1. vacuum-separated HfO$_{2}$ (101) slab containing 6 cation planes and constructed from the tetragonal structure (space group P42/nmc), indexed on a 3.6 × 3.6 × 5.2 Å cell, bare, doped with 1 Ce for Hf per 45 Å² cell, dopants in the outermost cation layer: r2SCAN+rVV10 (remark: not checked against measurements; the doped film is only metastable) solution energy (taking up fluorite CeO2 and giving off monoclinic HfO2) -0.811 eV per Ce, ΔE$_{vac}$(doped) − ΔE$_{vac}$(undoped) with ΔE$_{vac}$ taken as dopant-side face minus far face -0.43 eV